First-principles data

With r2SCAN+rVV10+SOC, we obtain for Ag1 S4 Sn2 Y1 (P2/m) a ΔE_f of -0.99 eV per atom. Calculations on ordered In0.75Al0.25Sb0.75As0.25 (Cm) with HSE06 hybrid DFT yield a ΔE_f of -0.27 eV per atom. Calculations on Nb1 Sn2 Te6 (C2/m) with HSE06 hybrid DFT (remark: doubtful: it includes the strain energy of another functional's geometry) yield a ΔE_f of -0.19 eV per atom. With PET-OMat-S (machine-learned potential), we obtain for Co3 Fe3 Si3 Ta1 Ti2 (Imm2) a ΔE_f of -0.58 eV per atom. Calculations on BaPtN (P42/mmc) with HSE06 hybrid DFT (remark: doubtful: it includes the strain energy of another functional's geometry) yield a ΔE_f of -0.63 eV per atom. Calculations on Cu1 Rh3 (P4/mmm) with MS0 yield a ΔE_f of 0.04 eV per atom. With PET-MAD-S 1.6 (machine-learned potential), we obtain for C1 Nb1 V1 (Cmmm) a ΔE_f of -0.54 eV per atom. With GGA-PBEsol, we obtain for ordered Cd0.25Hg0.5Zn0.25Te (Amm2) a ΔE_f of -0.25 eV per atom. Calculations on Ca1 Pd2 Zr2 (I4/mmm) with HSE06 hybrid DFT yield a ΔE_f of -0.48 eV per atom. With PET-MAD-S 1.6+D3(BJ) (machine-learned potential), we obtain for Ba4TeSe3 (R-3m) a ΔE_f of -2.37 eV per atom. Calculations on Al2 Ga3 N3 O3 (Pmm2) with r2SCAN meta-GGA yield a ΔE_f of -1.62 eV per atom. With vdW-DF-C09, we obtain for ordered Mg0.2Hg0.4Zn0.4S (I-4m2) (remark: doubtful: it includes the strain energy of another functional's geometry) a ΔE_f of -0.74 eV per atom. Calculations on Ag1 Cl6 Na1 Sn2 (R3) with PBEsol+D3(BJ) (remark: doubtful: it includes the strain energy of another functional's geometry) yield a ΔE_f of -1.09 eV per atom. Calculations on ordered In0.5Ga0.5S0.5Se0.5 (P63mc) with rVV10 yield a ΔE_f of -0.55 eV per atom. Calculations on Au1 Pt3 (P4/mmm) with DFT-LDA yield a ΔE_f of 0.06 eV per atom. With OFR2, we obtain for ordered BaS0.2Se0.8 (Immm) a ΔE_f of -2.23 eV per atom. Calculations on Hf1 N2 Zn1 (R-3m) with LAK (remark: doubtful: it includes the strain energy of another functional's geometry) yield a ΔE_f of -1.14 eV per atom. Calculations on La1 S1 Te3 Tl2 Y1 (Pm) with vdW-DF-cx (remark: doubtful: it includes the strain energy of another functional's geometry) yield a ΔE_f of -1.22 eV per atom. With GGA-PBEsol, we obtain for Ag1 Ga2 Pt1 Ti2 (P-6m2) a ΔE_f of -0.54 eV per atom. Calculations on C4 Nb3 Ti1 (Cmmm) with GGA-PBEsol yield a ΔE_f of -0.73 eV per atom. Calculations on Al2 As2 Bi1 In1 (Pm) with r2SCAN meta-GGA yield a ΔE_f of -0.30 eV per atom. Calculations on Ba1 Cd1 Mg1 Pd1 (R3m) with DFT-LDA yield a ΔE_f of -0.45 eV per atom. With MACE-MPA-0 (machine-learned potential), we obtain for Hf2RhAg3 (P4mm) a ΔE_f of -0.27 eV per atom. Calculations on Au1 Ga1 Zr1 (F-43m) with GGA-PBEsol yield a ΔE_f of -0.59 eV per atom. Calculations on Pt1 S10 Sn2 Ti2 (P-3m1) with GGA-PBEsol (remark: doubtful: it includes the strain energy of another functional's geometry) yield a ΔE_f of -0.78 eV per atom. With r2SCAN meta-GGA, we obtain for Ta2NbAu (P4/mmm) a ΔE_f of -0.06 eV per atom. Calculations on Cs1 Cu1 Na4 O2 Se1 (P4/mmm) with r2SCAN meta-GGA yield a ΔE_f of -1.14 eV per atom. Calculations on AgAuSrSnCl6 (R3) with r2SCAN meta-GGA yield a ΔE_f of -1.29 eV per atom. Calculations on ordered K0.5Na0.5AgTe (P-3m1) with r2SCAN meta-GGA yield a ΔE_f of -0.71 eV per atom. With optB88-vdW, we obtain for In1 K1 Se2 (P-3m1) a ΔE_f of -0.90 eV per atom. Calculations on tetragonal scheelite BiVO4 (I41/a) with HSE06 hybrid DFT yield a ΔE_f of -1.95 eV per atom. Calculations on LiYTe2 (R-3m) with GGA-PBEsol yield a ΔE_f of -1.31 eV per atom.